DFT results

When MgMn8Si10O30 (P1, No. 1) is calculated with r2SCAN+U, the CBM effective mass is 15.00 m_0.
When La4Te3S (Cmmm) is calculated with r2SCAN+rVV10, the volume is 32 Å3/atom.
We ran r2SCAN+rVV10 shifted to the HSE06 gap on La2GeS5 (P21/c, No. 14) and found that its absorption threshold for vertical transitions at α = 1 μm⁻¹ is 3.18 eV, its calculated absorption onset relative to the band gap is 0.16 eV, its absorption threshold for vertical transitions at α = 10 μm⁻¹ is 3.53 eV, its α_direct at λ = 589 nm is 0.00 per μm and its ideal PCE at 0.5 μm absorber thickness (direct transitions only) is 2.8 %.
When UGeSe (I4/mmm) is calculated with DFT (r2SCAN), the imaginary part of the interband dielectric function at 3 eV is 9.0 and the imaginary part of the interband dielectric function at 5 eV is 12.
We ran DFT (r2SCAN) on Sc9In3N2 (P-3m1) and found that its magnetization is 0.11 T and its spin polarization at the Fermi level is 37 %.
When MnAlW2O8 (Pc) is calculated with r2SCAN+U, the net magnetization is 0.0 Bohr magnetons per atom.
When Sc4GeCl6 (Pbam, No. 55) is calculated with r2SCAN+rVV10, the Vzz at the Ge nucleus is -2.11 ×10²¹ V/m², the asymmetry parameter of the electric field gradient at Ge is 0.85, the modulus of the germanium nuclear quadrupole coupling e²Qq/h is 10.0 MHz and the highest-frequency Ge NQR line is 1.56 MHz.
We ran r2SCAN+rVV10 on GdBi (Fm-3m, No. 225) and found that its imaginary part of the interband dielectric function at 0.5 eV is 2.6, its imaginary part of the interband dielectric function at 0.75 eV is 3.0, its imaginary part of the interband dielectric function at 1 eV is 15, its imaginary part of the interband dielectric function at 1.25 eV is 17, its imaginary part of the interband dielectric function at 1.5 eV is 15 and its imaginary part of the interband dielectric function at 2 eV is 14.
We ran DFT (r2SCAN) on Sc3NiIn5 (P-62m, No. 189) and found that its shortest Ni–In bond length is 2.71 angstrom, its shortest Sc–Ni bond length is 2.82 angstrom and its shortest In–In distance is 2.83 angstrom.
We ran DFT (r2SCAN) on LaPtAlGe2 (I4mm, No. 107) and found that its volume-normalised absorption cross-section of a small spherical particle in water over 400–700 nm is 14 μm²/μm³ and its volume-normalised absorption cross-section of a small spherical particle in water over 700–1350 nm is 4.9 μm²/μm³.
When CaMn2Bi2 (P21/m, No. 11) is calculated with DFT (r2SCAN), the mean atoms-in-molecules (AIM) charge on Ca is 1.40 e, the mean atoms-in-molecules (AIM) charge on Mn is 0.61 e and the mean atoms-in-molecules (AIM) charge on Bi is -1.31 e.
When SrLa2HfO6 (R3, No. 146) is calculated with r2SCAN shifted to the HSE06 gap, the long-wavelength refractive index is 1.96, the high-frequency dielectric constant ε∞ is 3.84, the index of refraction at 589 nm is 2.00, the zero-frequency electronic birefringence Δn(0) is 0.041, the optical anisotropy Δn (589 nm) is 0.043 and the V-number is 40.
We ran DFT (r2SCAN) on CaAlGe (P63/mmc) and found that its mean atoms-in-molecules (AIM) charge on Ca is 1.35 e, its mean atoms-in-molecules (AIM) charge on Al is 1.01 e and its mean atoms-in-molecules (AIM) charge on Ge is -2.36 e.
We ran r2SCAN+U on Ca2HfMoO6 (P21/c, No. 14) and found that its bulk-to-shear modulus ratio is 1.91, its longitudinal speed of sound is 6.98 km/s, its shear wave velocity is 3.88 km/s, its vm is 4.32 km/s, its Debye temperature θD is 556 K and its minimum lattice contribution to the thermal conductivity is 1.5 W/(m K).
When K3Pu2ZrTe6 (C2/m) is calculated with r2SCAN+rVV10, the energy offset ΔE to the next same-spin valence band is 0.29 eV.
When AcRh2Si (Cmcm, No. 63) is calculated with DFT (r2SCAN), the E_f is -1.0 eV per atom.